DFT results

monoclinic-phase HfO2(001) capacitor with Ti3AlC(001) electrodes, Ti atom (bonded to 2 C at 2.02 Å, 1 O at 2.05 Å and 2 Al at 2.83 to 2.91 Å; bonded to the added O; 2.2 Å into the electrode from the electrode's outer plane) at interstitial O (4.1 Å into the electrode from the electrode's outer plane) in a stack | LAK ΔSCF on r²SCAN geometries (remark: atoms' shifts narrowly missed their lab check; one small model of the interface; the stack's own moments are left out) | Ti 2p BE shift vs. the same atom without the defect: 0.29 eV
Ge3≡Ge• dangling bond near the Al2O3/Ge(001) interface, 0.6 Å into the Ge from interface 2, the lower (001) face of Ge against Al2O3, total charge 0, reaction: Ge• + H2 → Ge-H + H | LC-ωPBE (remark: one path at one site in one model; the released atom ends up bonded, not free; an end point may not be fully relaxed; not checked against measurements) | forward activation energy: 1.27 eV
Br⁺ fragment ion production via e⁻ + AsClBr → AsCl + Br⁺ + 2e⁻ in the gas phase | PBE0-D3(BJ)//ωB97X-D3(BJ) (remark: not checked against measurements) | thermodynamic threshold energy at 0 K: 14.44 eV
gaseous CaCl⁻, singlet, anion of: calcium monochloride | ωB97X-D3(BJ) | E_ZPE: 0.019 eV | vibrational frequency (harmonic): 312 1/cm
tetragonal Si2W in I4/mmm, Cu impurity, chemical potentials bounded by the elemental phases or spontaneous vacancy formation, competing compounds not considered | DFT (r2SCAN) (remark: this method missed its lab check; may not be converged with the cell's size; this route is in doubt) | W-rich equilibrium activation enthalpy of diffusion via V_W, with its most stable site as the zero of energy: 12.45 eV | Q (V_Si mechanism, equilibrium, W-rich, from the most stable site): 2.77 eV | Q (V_W mechanism, equilibrium, Si-rich, from the most stable site): 10.12 eV | Si-rich equilibrium activation enthalpy of diffusion via V_Si, with its most stable site as the zero of energy: 3.24 eV
C on Te's site in free-standing monolayer 2H-MoTe2 | dielectric-dependent range-separated hybrid r²SCAN (remark: the defect holds the carrier little better than the perfect sheet does; such values missed their lab check) | (-/2-) CTL above the VBM: 1.99 eV | (-/2-) CTL below the CBM: -0.09 eV | absolute (-1/-2) transition level (vacuum level = 0): -3.41 eV
pre-reactive complex for gas-phase ligand exchange between MoI4 and Si2H6 to form MoHI3 and SiH3SiH2I, triplet electronic state | r²SCAN-D4//ωB97X-D3(BJ) (remark: not checked against measurements) | ΔH_298 with respect to the isolated reactants: -4.0 kJ mol⁻¹
a-GaZnO (Ga:Zn = 1:2), Zn atom (bonded to 4 O; 2.92 Å from the defect) at interstitial H (charge -1; as H on metal; nearest metals Ga at 1.6 Å, Zn at 1.8 Å, Zn at 2.8 Å, Ga at 2.9 Å and Ga at 2.9 Å) | DFT (r2SCAN) (remark: not checked against measurements; a learned potential made the glass; usually not the lowest form at this charge; without the cell's charged background, about 0.2 eV higher per unit of positive charge; with the core hole its sign may differ) | initial-state Zn 1s core-level binding energy shift relative to the Zn average in the defect-free film: -0.12 eV | Zn 1s BE shift (initial state only, same atom, defective minus pristine): -0.25 eV
the aqueous half-reaction [Co(NH3)2(H2O)4]³⁺ + e⁻ ⇌ [Co(NH3)2(H2O)4]²⁺ | ωB97M-V/C-PCM//B3LYP-D4 with no outer waters and a literature proton hydration energy (remark: the same calculation in ωB97M-V/SMD missed its lab check) | standard-state reduction potential referenced to SHE: 2.61 V
GaP in F-43m, interstitial Na at the intrinsic stacking fault on (111), charge +1 | HSE06 on r²SCAN geometries (VASP) (remark: not checked against measurements; uncertain by about 0.005 eV from the potential step across the fault) | minimum segregation energy over sites in the planar fault, for the side of the polar fault on which the defect has the lower energy, negative if bound to the fault: -0.554 eV
elementary step BHF2* + * → BHF* + F* on Mo(110) | optB88-vdW//rev-vdW-DF2 (remark: not checked against measurements) | reaction energy at infinite separation of the adsorbed species: -0.25 eV
Nb2CS MAX phase in P63/mmc, r2SCAN structure | r²SCAN + Boltzmann transport with a constant mean free path (remark: this method missed its lab check; a component's sign depends on the scattering that is assumed; the bands' parts of the mean Hall coefficient nearly cancel, so unequal scattering could change even its sign; so anisotropic that a polycrystal's value can lie far from the mean) | initial slope dρ_H/dB of the ordinary Hall resistivity for B ∥ a at 295 K (negative if electron-like): 0.768 ×10⁻¹⁰ m³/C | low-field ordinary R_H (295 K, H ∥ c): -0.185 ×10⁻¹⁰ m³/C | low-field ordinary Hall constant at 295 K, averaged over field directions (positive if hole-like): 0.450 ×10⁻¹⁰ m³/C
Si-doped tetragonal Hf0.5Zr0.5O2 (P42/nmc) with 6.25% of the cation sites substituted, epitaxially strained to the (111) plane of the polar phase at -2% biaxial strain, in its own lowest-energy orientation, single Hf15Zr15Si2O64 SQS | r²SCAN+rVV10 (remark: this method missed its lab check; the tetragonal cell is distorted, and is tetragonal only on average) | mean static dielectric constant at fixed strain: 28.9 | strain-clamped static relative permittivity normal to the film, c axis at about 55° to the normal: 27.7 | minimum principal static dielectric constant (clamped, constant strain): 19.1 | intermediate principal static dielectric constant (strain-clamped): 27.7 | largest principal static dielectric constant at fixed strain: 39.9
zb-Ga0.75Sc0.25N:La with La on 8.33% of cation sites, 0 GPa, Ga32Sc12La4N48 quasirandom supercell, single configuration | DFT (r2SCAN) (remark: not checked against measurements) | energy difference from the wurtzite phase, E − E_wurtzite: 60.1 meV per formula unit
a free-standing (001) film of 6 cation layers cut from polar orthorhombic (Pca21) ZrO2, polar axis c, in-plane lattice relaxed, with areas as cut, with 1 × (OH⁻ added on the positive face and H⁺ added on the negative face) per 27 Å² cell | one-shot HSE06 on r²SCAN+rVV10 orbitals and geometries (remark: not checked against measurements; rough, as the bare film leaves this phase) | H2O adsorption energy per pair of charges placed on the faces, relative to the clean slab (negative if exothermic): 1.242 eV
an adlayer of NH2 on Si-terminated C54-TiSi2(111), 1.36 nm² cell | rev-vdW-DF2 (remark: the surface itself rearranges; may be far too high, as forms that rebuild the surface were set aside) | φ (coverage 11.7 nm⁻²): 2.34 eV | average Bader charge per adsorbate at a coverage of 11.7 nm⁻²: -0.77 e | φ (coverage 13.2 nm⁻²): 2.62 eV | average Bader charge per adsorbate at a coverage of 13.2 nm⁻²: -0.77 e | φ (coverage 15.4 nm⁻²): 2.16 eV | average Bader charge per adsorbate at a coverage of 15.4 nm⁻²: -0.80 e